DFT results

| crystal | system | functional | remark | result |
|---|---|---|---|---|
| Zn-for-Si substitution at the (011) twin interface in TiSi2 with the C54 structure | solute coverage of one atom per 1.13 nm², a < b < c setting | DFT-PBEsol | not checked against measurements; the fracture surfaces are metastable | Rice-Wang change in cleavage work per impurity atom (negative when embrittling), impurity at its minimum-energy site on either cleaved surface -1.01 eV |
| Sc at the coincidence boundary between Mo (110) and Ru (0001) | one solute atom per 1.05 nm², with Ru strained 3% and 0.9% to fit a 15:16 surface-cell match at 24.7° rotation | DFT-PBEsol | the same calculation in r2SCAN missed its lab check; an idealized interface, with no sites tried inside the Ru | Rice-Wang embrittlement energy per solute atom, signed negative for embrittlers and positive for cohesion enhancers, solute ending up on the Ru fracture surface -0.98 eV |
| interstitial N at the coincidence interface of Si-terminated CoSi2(111) with Ti(0001) | one solute atom per 0.86 nm², matched at 7:12 surface cells, rotated by 10.9°, Ti strained by -2.2% and -2.2% | DFT-r2SCAN | this method missed its lab check; an idealized interface, with no sites tried inside the Ti; the partner has distorted; the fracture surfaces are metastable; the host has moments that may be an artifact; the interface was relaxed in a higher electronic state; the conductor would break within itself first | free-surface minus interface segregation energy per solute atom (Rice-Wang, negative = embrittling), with the solute on the CoSi2 fracture surface 4.10 eV; change in work of separation per unit area, solute on the CoSi2 fracture surface 0.77 J m⁻² |
| Bi-doped Σ3 (112)[1-10] symmetric tilt grain boundary in bcc Mo | one solute per 0.73 nm² of boundary area | RPBE | only its sign in r2SCAN was checked against measurements | Rice-Wang change in cleavage work per impurity atom (negative when embrittling), impurity at its minimum-energy site on either cleaved surface -3.90 eV |
| W substituting for Si at the coincidence interface of C54 TiSi2(001) with Si-terminated 3C-SiC(111) | one solute atom in 0.59 nm², cells matched 3:7 at the surfaces, in-plane twist 10.7°, SiC strains 1.6% and 1%, abc setting ordered shortest to longest | RPBE | the same calculation in r2SCAN missed its lab check; an idealized interface, with no sites tried inside the SiC; includes a transfer of charge that parted faces wouldn't have | free-surface minus interface segregation energy per solute atom (Rice-Wang, negative = embrittling), with the solute on the SiC fracture surface 3.35 eV |
| interfacial Zn in a coherent heterostructure of Cu(111) and two h-BN layers | Γ = 1/0.66 atoms/nm², 1:1 interface supercell, twisted by 0°, BN lattice strained 0.7% and 0.7% | rev-vdW-DF2 | the same calculation in r2SCAN missed its lab check; an idealized interface, with no sites tried inside the BN | Rice-Wang embrittlement energy per solute atom, signed negative for embrittlers and positive for cohesion enhancers, solute ending up on the Cu fracture surface -0.05 eV |
| NiAl (CsCl prototype), Σ5 (210)[001] symmetric tilt GB, Cu on Ni site | one solute per 0.73 nm² of boundary area | DFT-r2SCAN | not checked against measurements; the host has moments that may be an artifact | Rice-Wang change in cleavage work per impurity atom (negative when embrittling), impurity at its minimum-energy site on either cleaved surface -0.46 eV; work of separation with solute minus that without, per area (solute at the most stable site of either fracture surface) -0.10 J m⁻²; segregation energy at the free surface for the solute in its preferred site on either fracture surface, zero at a substitutional site in bulk NiAl (negative = segregates) -0.77 eV |
| Ni-site Cu at the NiSi2(111)–TiN(111) coincidence interface with Si and N terminations, respectively | Γ = 1/0.88 atoms/nm², 7:12 interface supercell, twisted by 10.9°, TiN lattice strained -2.8% and -2.8% | RPBE | the same calculation in r2SCAN missed its lab check; an idealized interface, with no sites tried inside the TiN; the conductor would break within itself first; the fracture surfaces are metastable | free-surface minus interface segregation energy per solute atom (Rice-Wang, negative = embrittling), with the solute on the NiSi2 fracture surface -0.50 eV |
| Ga at the coincidence-site-lattice interface Cu(111)/bcc Ta(110) | one solute atom per 0.78 nm², with Ta strained 3.1% and -2.7% to fit a 14:10 surface-cell match at 10.2° rotation | DFT-PBEsol | the same calculation in r2SCAN missed its lab check; an idealized interface, with no sites tried inside the Ta; the conductor would break within itself first | Rice-Wang embrittlement energy per solute atom, signed negative for embrittlers and positive for cohesion enhancers, solute ending up on the Ta fracture surface 0.21 eV |
| As at the Cu/TiN coincidence phase boundary with (111) planes facing each other and N-terminated TiN | Γ = 1/0.66 atoms/nm², 4:3 interface supercell, twisted by 30°, TiN lattice strained -2.4% and -2.4% | RPBE | the same calculation in r2SCAN missed its lab check; an idealized interface, with no sites tried inside the TiN | Rice-Wang embrittlement energy per solute atom, signed negative for embrittlers and positive for cohesion enhancers, solute ending up on the Cu fracture surface -1.09 eV |
| ruthenium at the coincidence-lattice interface between the (111) face of Ir and the (001) face of TiN | Γ = 1/1.02 atoms/nm², 16:11 interface supercell, twisted by 4.3°, TiN lattice strained 3.6% and 0.3% | DFT-PBEsol | the same calculation in r2SCAN missed its lab check; an idealized interface, with no sites tried inside the TiN | Rice-Wang embrittlement energy per solute atom, signed negative for embrittlers and positive for cohesion enhancers, solute ending up on the Ir fracture surface -0.08 eV |
| Ti at the coincidence boundary between W (001) and TiN (001) | Γ = 1/0.80 atoms/nm², 8:9 interface supercell, twisted by 45°, TiN lattice strained -0.2% and -0.2% | DFT-r2SCAN | this method missed its lab check; an idealized interface, with no sites tried inside the TiN | free-surface minus interface segregation energy per solute atom (Rice-Wang, negative = embrittling), with the solute on the TiN fracture surface 3.38 eV; change in work of separation per unit area, solute on the TiN fracture surface 0.67 J m⁻² |
| Mn_Si at the coincidence interface of tetragonal WSi2(110) with 3C-SiC(111) terminated by Si | Γ = 1/0.71 atoms/nm², 4:9 interface supercell, twisted by 0.2°, SiC lattice strained -1.7% and -2.5% | DFT-PBEsol | the same calculation in r2SCAN missed its lab check; an idealized interface, with no sites tried inside the SiC | free-surface minus interface segregation energy per solute atom (Rice-Wang, negative = embrittling), with the solute on the WSi2 fracture surface -0.20 eV |
| Sc at the coincidence interface of Mo(110) with Al-terminated α-Al2O3(0001) | one solute atom per 0.77 nm², matched at 11:4 surface cells, rotated by 7.1°, Al2O3 strained by 2.4% and -3.9% | RPBE | the same calculation in r2SCAN missed its lab check; an idealized interface, with no sites tried inside the Al2O3; the cell's two interfaces act on each other across the thin layer | Rice-Wang embrittlement energy per solute atom, signed negative for embrittlers and positive for cohesion enhancers, solute ending up on the Mo fracture surface 1.15 eV |
| O at the Σ5 (001) twist boundary in face-centred cubic Rh | one solute per 0.72 nm² of boundary area | RPBE | only its sign in r2SCAN was checked against measurements | Rice-Wang change in cleavage work per impurity atom (negative when embrittling), impurity at its minimum-energy site on either cleaved surface -1.88 eV |
| indium segregated at the Cu(111)∥Al-terminated wz-AlN(0001) coincidence interface | Γ = 1/0.72 atoms/nm², 13:9 interface supercell, twisted by 13.9°, AlN lattice strained -2.2% and -2.2% | DFT-r2SCAN | this method missed its lab check; an idealized interface, with no sites tried inside the AlN; the conductor would break within itself first; includes a transfer of charge that parted faces wouldn't have | free-surface minus interface segregation energy per solute atom (Rice-Wang, negative = embrittling), with the solute on the AlN fracture surface -0.47 eV; change in work of separation per unit area, solute on the AlN fracture surface -0.10 J m⁻² |
| In impurity in the Σ27 (115)/[1-10] symmetrical tilt grain boundary of fcc Cu | one solute per 1.00 nm² of boundary area | DFT-PBEsol | only its sign in r2SCAN was checked against measurements | Rice-Wang change in cleavage work per impurity atom (negative when embrittling), impurity at its minimum-energy site on either cleaved surface -0.70 eV |
| Ru substituting for Al at the Σ11 (113)[1-10] symmetric tilt grain boundary in L12 Al3Sc | one solute atom per 1.11 nm² | DFT-r2SCAN | not checked against measurements | Rice-Wang change in cleavage work per impurity atom (negative when embrittling), impurity at its minimum-energy site on either cleaved surface 0.07 eV; work of separation with solute minus that without, per area (solute at the most stable site of either fracture surface) 0.01 J m⁻²; segregation energy at the free surface for the solute in its preferred site on either fracture surface, zero at a substitutional site in bulk Al3Sc (negative = segregates) 0.15 eV |
| Al replacing Si at the (111) twin boundary in NiSi with the MnP structure | one solute per 1.14 nm² of boundary area | DFT-r2SCAN | not checked against measurements; the cut leaves faces that lie above the crystal's plain ones | change in Griffith work of interfacial separation per solute atom (Rice-Wang, negative if embrittling), solute kept at the site where cleavage finds it -0.06 eV; change in work of separation per unit area (solute left in its as-cleaved position) -0.01 J m⁻²; as-cleaved fracture-surface segregation energy relative to substitutional solute in bulk NiSi (negative = attractive) 0.02 eV |
| interfacial Ni in the Ir(111)/SiO2(0001) coincidence interface (crystalline SiO2, α-quartz structure, O-terminated) | Γ = 1/0.83 atoms/nm², 13:4 interface supercell, twisted by 13.9°, SiO2 lattice strained -0.4% and -0.4% | DFT-r2SCAN | this method missed its lab check; an idealized interface, with no sites tried inside the SiO2; the partner has distorted; may depend strongly on the coverage; the fracture surfaces are metastable; the bare oxygen-rich face may have a lower form | Rice-Wang embrittlement energy per solute atom, signed negative for embrittlers and positive for cohesion enhancers, solute ending up on the Ir fracture surface 0.99 eV; segregation-induced change in ideal work of fracture per unit area, solute ending up on the Ir fracture surface 0.19 J m⁻² |
| Cu at the Σ5 (310)[001] symmetric tilt grain boundary in bcc Ta | one solute atom per 1.04 nm² | RPBE | only its sign in r2SCAN was checked against measurements; the cut leaves faces that lie above the crystal's plain ones | Rice-Wang change in cleavage work per impurity atom (negative when embrittling), impurity at its minimum-energy site on either cleaved surface -0.56 eV |
| interstitial B at the Σ9 (221)[1-10] symmetric tilt grain boundary in fluorite CoSi2 | one solute per 1.27 nm² of boundary area | DFT-PBEsol | not checked against measurements; it's nearly two separate defects in one place; on the faces it's nearly two separate defects | Rice-Wang change in cleavage work per impurity atom (negative when embrittling), impurity at its minimum-energy site on either cleaved surface -0.88 eV |
| Mg impurity at the coincidence-matched Rh(111)/bilayer-graphene heterointerface | solute density one per 0.81 nm², 13:16 coincidence cell, 13.9° rotation, graphene strained by -1.6% and -1.6% | RPBE+D4 | the same calculation in r2SCAN missed its lab check; an idealized interface, with no sites tried inside the graphene; its dispersion energy is unsure; its electronic state is unsure | change in ideal cleavage energy per impurity atom with the impurity staying on graphene (Rice–Wang, negative if weakening) 2.32 eV |
| Ru substituting for Co at the coincidence interface of Si-terminated CoSi2(111) with Ta-terminated WC-type TaN(0001) | Γ = 1/0.86 atoms/nm², 7:12 interface supercell, twisted by 10.9°, TaN lattice strained -2.2% and -2.2% | DFT-r2SCAN | this method missed its lab check; an idealized interface, with no sites tried inside the TaN; the conductor would break within itself first | free-surface minus interface segregation energy per solute atom (Rice-Wang, negative = embrittling), with the solute on the TaN fracture surface 1.56 eV; change in work of separation per unit area, solute on the TaN fracture surface 0.29 J m⁻² |